HISS predicts that H_i in a-In-Ge-O (In:Ge = 5:1) (model 4 (155 atoms/cell), Fermi level at EC, reservoir ½H2) (remark: a learned potential made the glass; not checked against measurements) has a minimum formation energy among the sites for charge +1 of -1.04 eV and a formation energy at the most stable site in charge state -1 (hydride only at charge -1) of 0.41 eV.
HSE06 ΔSCF on r2SCAN+rVV10 geometries predicts that a C atom (bonded to 3 H and N; one of 2 alike) of intact adsorbed SiMe3(NMe2) on clean bixbyite In2O3(111) surface (at a coverage of 0.56/nm²) (remark: not checked against measurements) has a C 1s core-level shift (CLS) from the C site with 3 H and one N as nearest neighbors in an isolated DMATMS molecule of 0.30 eV.
HSE06 hybrid DFT predicts that Si on Ga's site next to a vacancy of P in zinc-blende GaP (F-43m) (charge +1, spin 1/2, about Cs symmetry, nucleus: Si with 3 P at 2.29 Å, part of the defect and with the most spin) (remark: this charge is never the stable one) has a Voronoi atomic spin population ρ of 0.378 electrons, a s contribution to the site's PAW-sphere spin magnetisation of 0.068 electrons, an integrated p spin density inside the atomic PAW sphere of 0.117 electrons and a d-orbital spin population in the atom's PAW sphere of -0.001 electrons.
HSE06 hybrid DFT gives the F-decorated V_N near the interface between Al2O3 and GaN(0001) (1.5 Å inside GaN from interface 1, Al2O3/GaN on the (0001) Ga face) (remark: one site in one model; the defect moves or rebonds away from this site; includes a wider rearrangement of the stack; its depth differs with its charge; not checked against measurements) a F binding energy relative to the gas-phase atom (positive when bound, electron chemical potential at the GaN CBM) of 4.22 eV.
r2SCAN molecular dynamics predicts that the recoil ejection of AlCl from the surface of OH-terminated a-Al2O3, reconstructed, then dosed with HCl at 0.9 nm⁻² (kick along the outward normal to the group fragment of 1 Al and 1 Cl as a whole, which has 4 Al-O bonds to the surface and whose Al lies 2.50 Å below the highest atom, 1.11 nm² cell at 0 K, one trajectory after a recoil of 20.39 eV) (remark: a learned potential made the glass) has a force pulling the fragment of 1 Al and 1 Cl back (at 6.83 fs) of 5.15 eV/Å, a force pulling the fragment of 1 Al and 1 Cl back (at 13.87 fs) of 7.39 eV/Å, a force pulling the fragment of 1 Al and 1 Cl back (at 21.32 fs) of 7.50 eV/Å, a force pulling the fragment of 1 Al and 1 Cl back (at 30.93 fs) of 6.24 eV/Å, a force pulling the fragment of 1 Al and 1 Cl back (at 41.42 fs) of 2.84 eV/Å and a force pulling the fragment of 1 Al and 1 Cl back (at 53.42 fs) of 1.89 eV/Å.
DFT (PBEsol) predicts that manganese at the coincidence-lattice interface of iridium (111) with the oxygen-terminated (0001) face of α-quartz SiO2 (0.83 nm² of interface per solute atom, surface cell ratio 13:4, relative rotation 13.9°, residual SiO2 strain -0.4% / -0.4%) (remark: not checked against measurements; an idealized interface, with no sites tried inside the SiO2; the partner has distorted) has a min E_seg vs. substitutional solute in bulk Ir (E_seg < 0: segregation favored) of -1.20 eV.
DFT (PBEsol) gives the band of the Ti-Cl stretch of Cl bonded to Mo and Ti (one mode per cell) at the reacting site before the step TiCl2* → TiCl* + Cl* (earlier: TiCl4 dissociates at its bond to Cl, then the fragment gives Cl to the face) on clean Mo(110) surface (in-plane cell area of 1.1 nm²) (remark: not checked against measurements) an absolute IR intensity A per cell (E-field perpendicular to the surface) of 1.8 km/mol.
LAK on r2SCAN geometries predicts that a Ga atom (with a share of the trapped electrons; neighbours O at 1.82 and 1.89 Å; nearest metal Ga at 2.43 Å; 1.2 Å from the defect) at an O vacancy (charge 0; the missing O was bonded to 2 Ga and 1 Zn; nearest metals Ga at 1.2 Å, Ga at 1.7 Å, Zn at 2.7 Å, Ga at 3.1 Å and Zn at 3.3 Å) in a-GaZnO (Ga:Zn = 1:1) (remark: such values missed their lab check; a learned potential made the glass) has a ⁷¹Ga NMR quadrupolar coupling parameter C_Q of 55.2 MHz and an electric field gradient asymmetry parameter of 0.72.
DD-PBE0 on HSE06 geometries gives magnesium on the hafnium site complexed with tantalum on the hafnium site in monoclinic hafnium oxide (P21/c, #14) (charge 0, spin 1/2, about C1 symmetry, nucleus: Hf with 7 O at 2.03 to 2.21 Å, 2.17 Å from the atom with the most spin) (remark: this charge is never the stable one; the isotropic part lacks core polarization) a Hf-177 isotropic HFCC of -18.7 MHz and an axial part (A∥ − A_iso)/2 of the ¹⁷⁷Hf hyperfine tensor of -0.85 MHz.
r2SCAN meta-GGA predicts that InGaZnO4 (R3m) with S on 2.78% of the O sites (1.4×10²¹ cm⁻³) (crystal with Ga and Zn in separate layers, periodic array of neutral dopants, site beside 1 Ga and 3 Zn, at the undoped r2SCAN lattice, site symmetry m, no spin-orbit coupling) (remark: not checked against measurements; another form is close in energy, and other methods may prefer it) has a scattering potential of the dopant for conduction electrons (product of cell volume and r.m.s. matrix element, wave vector change 0.73 Å⁻¹, 1.51 eV from the band edge) of 19 eV Å³.
HSE06 on r2SCAN geometries gives an In atom (bonded to 6 O at 2.07 to 2.29 Å) in amorphous mixed oxide of indium, gallium and zinc in the atomic proportions 5:1:3 (pristine structure from quench run 5) (remark: such values missed their lab check, which had only other elements; a learned potential made the glass) a ¹¹⁵In quadrupole coupling C_Q (eQV_zz/h) of -237 MHz.
r2SCAN meta-GGA predicts that Al on Ge's site next to N on O's site in α-quartz GeO2 (P3121) (charge +1, C1 symmetry, local vibrational mode: the 5th highest of 5 found about its light atoms, in a phonon gap) has a fractional contribution to the kinetic energy of the mode from one aluminum atom located 1.98 Å from the defect nitrogen of 0.28, a fraction of the mode's kinetic energy localized on the defect's N atom of 0.20, a fractional contribution to the kinetic energy of the mode from one oxygen atom located 1.34 Å from the defect nitrogen of 0.12, a fraction of the mode's kinetic energy on a nearby O atom of 0.03 and a vibration angle of the defect's N atom with respect to the c-axis of 22 degrees.
harmonic transition-state theory on optB88-vdW//rev-vdW-DF2 predicts that the surface reaction CHC(a) → C2(a) + H(a) on the Si termination of NbSi2(10-12) in the presence of 11.7 preadsorbed Si atoms per nm² (in-plane cell area 1.53 nm²) (remark: the same calculation in rev-vdW-DF2 missed its lab check on clean surfaces' barriers; the surface itself rearranges; the layer has a lower arrangement that the search missed; the barrier may be too high, as the path starts above the reactants' lowest state; a lower path, on which other bonds change too, may exist) has a log10 of the forward rate constant in s⁻¹ at 200 °C of -6.4, a log10 of the forward rate constant in s⁻¹ at 300 °C of -2.8 and a log10 of the forward rate constant in s⁻¹ at 400 °C of -0.3.
LAK on r2SCAN geometries gives a Zn atom (bonded to 4 O; 3.95 Å from the defect) at two interstitial H from a split H2 (charge 0; as one H on metal and a hydroxyl; the metals nearest to either H are Zn at 1.7 Å, Zn at 1.7 Å, Zn at 2.3 Å, Zn at 2.4 Å and Zn at 2.6 Å) in a-InZnO (In:Zn = 1:5) (remark: such values missed their lab check; a learned potential made the glass) a ⁶⁷Zn NMR quadrupolar coupling parameter C_Q of -25.9 MHz.
r2SCAN+rVV10 gives the reaction CaCl2(py)2* + 2 H* (on O) → Ca vacancy holding 2 H + CaCl2(py)2(g) (py = pyridine) at a top Ca atom (originally bonded to 5 O) on clean CaO(100) (surface area of 1.37 nm² per cell) (remark: not checked against measurements; a state may be metastable; crowded by its periodic images) an energy change on desorption of the etch product of 3.17 eV.
r2SCAN meta-GGA gives an O atom (bonded to 3 In; 2.84 Å from the defect) at interstitial H (charge -1; as H on metal; nearest metals In at 1.8 Å, In at 2.2 Å, Zn at 2.4 Å, Ga at 3.1 Å and Ga at 3.3 Å) in InGaZnO4 in the amorphous phase (remark: such values missed their lab check; a learned potential made the glass; usually not the lowest form at this charge; includes a lasting rearrangement of the glass) a ¹⁷O quadrupolar coupling constant C_Q of 4.10 MHz and an electric field gradient asymmetry parameter of 0.35.
harmonic transition-state theory on r2SCAN+rVV10//rev-vdW-DF2 gives the reaction HMe-amd* → Me-amd* + H* on Al/Cu-terminated θ-CuAl2(101) (HMe-amd: N,N'-dimethylacetamidine, Me-amd: N,N'-dimethylacetamidinate) (remark: the same calculation in rev-vdW-DF2 missed its lab check on barriers) a log10 of the forward rate constant in s⁻¹ at 200 °C of 4.8, a log10 of the forward rate constant in s⁻¹ at 300 °C of 6.1, a log10 of the forward rate constant in s⁻¹ at 400 °C of 7.0, a log10 of the reverse rate constant in s⁻¹ at 300 °C, per site at unit coverages of 2.1 and a log10 of the fraction of gas-phase collisions with the surface that lead to reaction at 300 °C of 0.0.
HSE06 hybrid DFT predicts that a Si atom (bonded to 2 O at 1.64 to 1.67 Å, 1 N at 1.79 Å and 1 Ga at 2.48 Å; 1.4 Å from the defect's centre; 1.1 Å into the amorphous SiO2 from the interface at the N face (000-1) of GaN) at an O vacancy (charge 0; 1.7 Å into the amorphous SiO2 from the interface at the N face (000-1) of GaN) in a stack of polar-oriented GaN with SiO2 overlayers (remark: one small model of the interface) has a ground-state intrinsic atomic orbital charge q_IAO of Si of 1.27 e.
HISS gives the Hf_Si defect near the polar-face SiO2/4H-SiC interface (2.5 Å into the amorphous SiO2 from interface 2, the C face, (000-1), of 4H-SiC against SiO2, at a site bonded to 1 C + 3 O) (remark: one site in one model; a metastable level in HSE06; includes a wider rearrangement of the stack; its rebonding leaves an atom further out short of a bond; the same calculation in HSE06 missed its lab check) a +1/0 CTL referenced to the 4H-SiC VBM of 2.09 eV and a 0/-1 CTL referenced to the 4H-SiC VBM of 1.51 eV.
r2SCAN+rVV10 gives the Mo(110)/w-Al0.67Sc0.33N(0001)/Mo(110) capacitor in short circuit (8 cation planes thick, ordered alloy with zigzag chains of the rarer cation, bcc Mo strained to fit the film, abrupt single-domain model, with Pt in place of the metal of the electrode's first plane at its top interface, polarized away from the top interface, planes counted from the interface that the polarization points away from) (remark: not checked against measurements; an electrode reconstructed) a DOS(EF) of cation plane 7 of 0.010 per eV per cation and a DOS(EF) of cation plane 8 of 0.050 per eV per cation.
harmonic transition-state theory on optB88-vdW//rev-vdW-DF2 gives the reaction NiCp(NO)* → Ni(Cp)* + NO* on Al/Ni-terminated NiAl(110) precovered with 2.1 CH3CH(CH2)CH3 per nm² (in-plane cell area 0.94 nm²) (remark: the same calculation in rev-vdW-DF2 missed its lab check on clean surfaces' barriers; may be too fast, as any rise to the separated fragments isn't counted) a log10 of the forward rate constant in s⁻¹ at 200 °C of 5.0, a log10 of the forward rate constant in s⁻¹ at 300 °C of 6.4, a log10 of the forward rate constant in s⁻¹ at 400 °C of 7.4 and a log10 of the reactive sticking coefficient at 300 °C, neglecting site blocking by the layer of 0.0.
r2SCAN+rVV10 gives a neutral As atom on Si's site in clean Si(001)-2×1, strained by +1.5% in its plane (2.44 nm² cell) (remark: a carrier lies partly on the slab's underside; the reference's carrier lies at the surface, so it depends on that one's depth) a change in the cell's outward dipole (with As in the sixth atomic layer, from the slab with As in the ninth atomic layer) of 0.30 e Å.
PBEsol ΔSCF on r2SCAN+rVV10 geometries gives a C atom (in C4F4; bonded to F and 2 C; C-F 1.34 Å, C-C 1.35 to 1.48 Å) of reacted hexafluorobutadiene (split into 2 × F (on Al) and C4F4 (on Al)) on clean Al(111) surface (at a coverage of 0.91/nm²) (remark: not checked against measurements; other products may be lower) a core-level C 1s binding-energy shift (relative to C bonded to 2 C and F in gaseous C4F6, after adding the adsorbate-free surface's work function) of -4.55 eV.
r2SCAN-D4//ωB97X-D3(BJ) gives the gas-phase dissociative ionization e⁻ + Te(NHMe)(NEtMe) → Te(NHMe) + NEtMe⁺ (rearranged) + 2 e⁻ (remark: not checked against measurements) a 0 K thermochemical limit for the reaction of 6.89 eV.